Computed values

compound; symmetry; case; method; remark; γ_surf [J m⁻²]; experiment
V2CSn MAX phase; No. 194; (11-20) slab, 7.7 Å film; r²SCAN+D3(BJ)-ATM+SOC; doubtful: it includes the strain energy of another functional's geometry; 2.31; -
Ge6TeSe5; No. 8; (010) slab, 17.8 Å film; r2SCAN meta-GGA; -; 0.30; -
Sc5SeS5; No. 12; (100) slab, 10.9 Å film; r2SCAN meta-GGA; -; 1.54; -
WRh5; Amm2; (010) surface, 4.1 Å film; DFT (PBEsol); -; 3.06; -
CaLa2Zn; P4mm; (110) surface, 10.3 Å film; HSE06 hybrid DFT; doubtful: it includes the strain energy of another functional's geometry; 0.66; -
RhCoZnSn; No. 216; (110) slab, 8.6 Å film; MS-B86bl; doubtful: it includes the strain energy of another functional's geometry; 1.24; -
AuCu4; No. 139; (110) slab, 5.8 Å film; OFR2; doubtful: it includes the strain energy of another functional's geometry; 1.51; Cu0.8Au0.2 (alloy): mean surface energy 1.16 J/m² (1123 K)
Y5Au4Al; No. 123; (110) slab, 10.1 Å film; PET-OMat-S (machine-learned potential); -; 0.89; -
MgYNiCu; F-43m; (110) surface, 6.9 Å film; HSE06 hybrid DFT; doubtful: it includes the strain energy of another functional's geometry; 1.07; -
ScSbTe; No. 62; (010) slab, 4.0 Å film; optPBE-vdW; -; 0.60; -
YPd2Ga; No. 62; (110) slab, 7.6 Å film; PET-OMAD-S (machine-learned potential); -; 1.29; -
Ti8ZnSb2; C2/m; (100) surface, 13.5 Å film; DFT-LDA; doubtful: it includes the strain energy of another functional's geometry; 1.59; -
Sr3Al2Ge4; C2/m; (110) surface, 3.9 Å film; MACE-MPA-0+D3(BJ) (machine-learned potential); -; 0.87; -
V6Mo; No. 12; (100) slab, 8.9 Å film; r2SCAN meta-GGA; -; 3.03; -
SrIrIn2; No. 63; (001) slab, 4.0 Å film; r2SCAN meta-GGA; -; 0.94; -
YScAl2N4; R3m; (11-20) surface, 7.8 Å film; vdW-DF3-opt1; doubtful: it includes the strain energy of another functional's geometry; 2.44; -
Hf2Ta3VC6; No. 12; (100) slab, 14.1 Å film; HSE12s; doubtful: it includes the strain energy of another functional's geometry; 3.77; -
Ba2MgBi2; No. 36; (110) slab, 19.2 Å film; r²SCAN+SOC; doubtful: it includes the strain energy of another functional's geometry; 0.65; -
rutile-type silicon dioxide; -; (110) slab, 8.9 Å film; DFT (PBEsol); -; 1.44; SiO2 (amorphous): mean surface energy 0.259 J/m² (296 K, heat of solution)
PtPd3Bi8; No. 148; (0001) slab, 7.8 Å film; HSE06 hybrid DFT; doubtful: it includes the strain energy of another functional's geometry; 0.64; -
KNa2Sb; No. 225; (110) slab, 5.4 Å film; HSE06 hybrid DFT; doubtful: it includes the strain energy of another functional's geometry; 0.29; -
SrPt2ZnGe; No. 119; (100) slab, 10.8 Å film; HSE06 hybrid DFT; doubtful: it includes the strain energy of another functional's geometry; 0.97; -
CaPbO3; Pnma; (001) surface, 8.5 Å film; HISS; doubtful: it includes the strain energy of another functional's geometry; 1.11; -
ZrTiMo2C4; No. 12; (010) slab, 4.6 Å film; HSE06 hybrid DFT; doubtful: it includes the strain energy of another functional's geometry; 3.17; -
MgCd2O3; No. 36; (100) slab, 10.5 Å film; DFT-LDA; doubtful: it includes the strain energy of another functional's geometry; 1.10; -
SrAlSiH; No. 156; (11-20) slab, 12.6 Å film; DFT (PBEsol); -; 1.03; -
MgPdGa; No. 189; (10-10) slab, 14.9 Å film; DFT (PBEsol); -; 1.21; -
Zr3Ti2Zn; No. 123; (110) slab, 4.3 Å film; DFT (PBEsol); -; 1.55; -
BaSrPdGa; No. 160; (11-20) slab, 6.7 Å film; N12-SX; doubtful: it includes the strain energy of another functional's geometry; 0.61; -
RuPt5Pd4; No. 123; (101) slab, 10.8 Å film; HSE06 hybrid DFT; doubtful: it includes the strain energy of another functional's geometry; 1.91; -
Ti3GaO; No. 63; (110) slab, 8.9 Å film; SG4; doubtful: it includes the strain energy of another functional's geometry; 2.30; -
Ti2GaC; No. 160; (11-20) slab, 7.6 Å film; optB88-vdW; doubtful: it includes the strain energy of another functional's geometry; 2.53; -